Calculated properties

- FeCr$_2$SeS$_3$ [Cm, No. 8]: r2SCAN+U (remark: without LO-TO splitting) maximum zone-center phonon frequency (no LO-TO splitting) 363 1/cm
- KYP$_4$O$_{12}$ [C2/c, No. 15]: r2SCAN (remark: without LO-TO splitting) maximum zone-center phonon frequency (no LO-TO splitting) 1356 1/cm
- Bi$_2$InO$_4$F [C2/m, No. 12]: r2SCAN (remark: without LO-TO splitting) maximum zone-center phonon frequency (no LO-TO splitting) 516 1/cm
- BaTe$_2$ [I4/mcm, No. 140]: r2SCAN+rVV10 (remark: without LO-TO splitting) maximum zone-center phonon frequency (no LO-TO splitting) 181 1/cm